We ran optB88-vdW//rev-vdW-DF2 on the reaction CH3CH2OH* → CH3CH2O* + H* on Rh(111) precovered with 1.3 hfac per nm² (1.57 nm² cell, hfac: hexafluoroacetylacetonate) (remark: the same calculation in rev-vdW-DF2 missed its lab check on clean surfaces' barriers; the clean surface's cell may differ in width) and found that its energy of the transition state less that on the clean surface, both relative to the gas is -0.18 eV.

We ran harmonic transition-state theory on RPBE//rev-vdW-DF2 on the surface reaction ScI3(ads) → ScI2(ads) + I(ads) on Al/Sc-terminated Al3Sc(111) initially covered with 10.3 H adatoms per nm² (surface cell area 1.16 nm²) (remark: the barrier may be too high, as the path starts above the reactants' lowest state; the saddle has no imaginary mode on a rigid slab; may be too fast, as any rise to the separated fragments isn't counted) and found that its log10 of the forward rate constant in s⁻¹ (200 °C) is 2.1, its log10 of the forward rate constant in s⁻¹ (300 °C) is 3.8, its log10 of the forward rate constant in s⁻¹ (400 °C) is 5.1 and its log10 of the reaction probability per collision from the gas (300 °C, if the layer doesn't block it) is -2.2.

We ran DFT-r2SCAN on interstitial H in cubic BAs (space group F-43m) (charge -1, C3v symmetry, local vibrational mode: the 2nd highest of 4, a bend or wag of H across its bond to B, 2-fold degenerate) and found that its harmonic wavenumber is 1193 cm-1, its harmonic wavenumber (64-site cell, one k-point) is 1222 cm-1 and its harmonic wavenumber (D in place of the defect's H) is 858 cm-1.

When F on O's site in amorphous In-Zn oxide (In:Zn = 5:1) (at an O site originally bonded to Zn at 1.87 Å, Zn at 1.91 Å, In at 2.03 Å) is calculated with DFT-HSE06 (remark: a learned potential made the glass; not checked against measurements; one site in one model), the Fermi level, counted upwards from the conduction band minimum, at which the ion takes two electrons and parts into a neutral O vacancy and a distant ion (charge +1) is 0.96 eV.

We ran r²SCAN+rVV10 on anatase TiO2 with 1 Sc for Ti and 1 P for Ti in 16 formula units (lowest arrangement found, stress-free, space group P1, the ideal anatase cell's axes a ≤ b) (remark: not checked against measurements; the cell is polar, so this may be a frozen ferroelectric's response; includes local shifts around the defects) and found that its ionic polarization from formal charges is 8.6 μC/cm².

We ran HSE06 on r²SCAN geometries on an O atom (bonded to 1 In and 2 Ga; 2.90 Å from the defect) (the lower in coupling of 2 such) at an O vacancy holding two H (charge 0; as two H on metals; the missing O was bonded to 2 In and 1 Ga; nearest metals Ga at 1.9 Å, Ga at 2.7 Å, In at 2.9 Å, Ga at 3.2 Å and In at 3.3 Å) in amorphous In-Ga-O with In:Ga = 1:2 (remark: such values missed their lab check; a learned potential made the glass) and found that its quadrupole coupling C_Q of ¹⁷O is 4.76 MHz.

When C absorbed interstitially below the TiN(100) surface (1.4 C atoms/nm², lowest-energy site 2.15–4.3 Å below the surface) is calculated with rev-vdW-DF2 (remark: this method missed its lab check on pure metals; a host atom moved far off its site; reference state: run without spin, though it may be magnetic), the energy relative to C on the surface is 2.59 eV.

We ran RPBE//r²SCAN+rVV10 on the reaction NH2(g) + H* → NH3(g) (abstraction by a radical) at a surface N adatom on InN(0001)-(2×2):H with N adatoms (1.30 nm² surface cell) (remark: not checked against measurements; the surface has already gained unpaired spins) and found that its adsorption energy before reaction (negative if bound) is -0.83 eV.

We ran PBEsol on HSE06 geometries on the vacancy-Be pair (V_N–Be_Ga) in wurtzite GaN (space group #186) (charge +1, spin 1/2, about C3v symmetry, nucleus: Ga with 4 N at 1.93 to 1.98 Å, 3.08 Å from the atom with the most spin, mean of 6 alike) (remark: this charge is never the stable one; rough, as it's sensitive to the k-mesh; the isotropic part lacks core polarization) and found that its isotropic ⁶⁹Ga hyperfine coupling a is 32.8 MHz and its axial ⁶⁹Ga hyperfine coupling b (A∥ = a + 2b) is 1.50 MHz.

When polar orthorhombic (Pca21) ZrO2 with La on 6.25% of the cation sites and Ta on 6.25% of the cation sites ((001) film at +2% biaxial strain, one quasi-random Zr28La2Ta2O64 cell, uniform polarization reversal with oxygen crossing the cation planes, through Pbcm) is calculated with HSE06 on r²SCAN+rVV10 geometries (remark: not checked against measurements), the switching barrier is 180.3 meV per formula unit.

We ran HISS on Pt on Zr's site in monoclinic ZrO2 (space group P21/c) (net spin 0 μB at charge 0 and 1 μB at charge -1) (remark: one charge is never the lowest (negative U); the host also self-traps holes; such barriers missed their lab check, and real ones can be far lower) and found that its classical capture barrier from the configuration-coordinate curves (hole capture at charge -1) is 0.83 eV and its Marcus capture barrier (hole capture at charge -1) is 0.74 eV.

When the reaction AlI3* → AlI2* + I* on Al-terminated γ-TiAl(110) precovered with 17.5 F per nm² (surface cell area 1.37 nm²) is calculated with RPBE//rev-vdW-DF2 (remark: the surface itself rearranges; the layer rearranges into a higher form than its reference, and a lower one may exist; it may split as it lands; the layer has a lower arrangement that the search missed; the layer rearranges into a lower form than its reference; the search may have missed a lower arrangement of the layer; may include a further rebuilding of the surface; the path may rise further; only an estimate, as no saddle converged), the activation barrier from the adsorbed reactant is 0.64 eV.

We ran optB86b-vdW on r²SCAN geometries on a neutral Ni monovacancy (V_Ni) in Ni3Si (space group #221) (rich limits from the elemental reference phases or the onset of spontaneous vacancy formation, neglecting secondary compound phases) (remark: not checked against measurements) and found that its formation energy (Ni-rich) is 1.56 eV and its formation energy (Si-rich) is 0.96 eV.

When Pt at the Mo Σ3 (111) symmetric tilt GB with [1-10] tilt axis (bcc) (0.69 nm² per solute atom) is calculated with DFT-r2SCAN (remark: only its sign was checked against measurements), the Rice-Wang change in the work of separation per solute atom (negative if embrittling) (solute left where the cleavage finds it) is 0.12 eV and the change in the work of separation per area (solute left where the cleavage finds it) is 0.03 J/m².

When a native N interstitial (N_i) in c-BN (total magnetization (μB): 1 for q = 0, 0 for q = -1) is calculated with DFT-HSE06, the mass-weighted displacement ΔQ between the charge states (0/-1) is 0.63 amu^½ Å and the largest displacement of an atom between the charge states (0/-1) is 0.06 Å.

We ran r²SCAN-D4//ωB97X-D3(BJ) on the gas-phase reaction Ru(acac)2(CO) + SiH3OH → RuH(OSiH3)(acac)2(CO) (second reactant: a molecular model of a lone silanol, in its smallest model; surface modeled: silica; acac: acetylacetonate) (remark: not checked against measurements) and found that its activation enthalpy at 298 K (from separated reactants, singlet path) is 81.9 kJ/mol.